Computed values

PBEsol gives calcium nickel fluoride (CaNiF6) (R-3) (under biaxial strain of +2.4% in the (11-20) plane) a V/N of 13.1 Å³/atom.
PBEsol predicts that Cd2Zn2S3Se (P3m1) (remark: doubtful) has a static k value of 9.8.
PBEsol+DMFT predicts that LaCoPb6 (P4/mmm) has a maximum long-time d-shell magnetic moment in the paramagnetic phase of 0.599 μ_B, a maximum instantaneous local moment of a d shell of 1.482 μ_B and a mass enhancement m*/m of 1.434.
SCAN gives AsLiSSe (Cm) a ΔEf of -0.70 eV per atom.
HSEsol gives spinel MgNi2O4 a highest spin magnetic moment among all atomic sites of 1.143 μ_B.
PBEsol predicts that Ca2TaHfO6 (R3) has a calculated energy band gap of 0.00 eV.
r²SCAN gives AuCuO (P21/m) (+1% biaxial strain in the (100) plane, other dimensions held) a mean in-plane stress σ∥ (positive = tensile) of 2.283 GPa.
r²SCAN predicts that MnFe2Ga (P4/mmm) (remark: not the ground state; doubtful: it includes the strain energy of another functional's geometry) has a ΔEf of -0.04 eV per atom.
r²SCAN gives barium lutetium sulfide (Ba3Lu2S6) (I4/mmm) a me* of 0.91 m0.
vdW-DF-cx gives C2H6O6 (P21/c) (at 6 GPa) a me* of 4.04 m0.
PBEsol gives Ga5N3P2 (R3m) (under biaxial strain of +1.5% in the (0001) plane) a D(E) averaged from about 0.2 eV below to about 0.2 eV above EF of 0.049 states/eV per atom, a strain-induced change in total energy of 4.892 meV atom⁻¹ and a mean in-plane stress σ∥ (positive = tensile) of 3.575 GPa.
r²SCAN gives NiTi (P-3) (+1% biaxial strain in the (0001) plane) a calculated energy band gap of 0.00 eV. In experiments on unstrained NiTi (austenite, Pm-3m), the band gap is 0 eV (metallic, no gap).